Calculated properties

* SiO2 on biaxially strained Si0.5Ge0.5(001) (in-plane lattice constant of Si), Si dangling bond (backed by two Si and one Ge, a model of the Pb1 centre) with added F near the interface, d_int = 1.0 Å (in Si0.5Ge0.5, from interface #1): r2SCAN meta-GGA (remark: one site in one model; shallow levels aren't counted; a lower structure may be missing) q (E_VBM ≤ E_F ≤ E_CBM, Si0.5Ge0.5) 0.00 e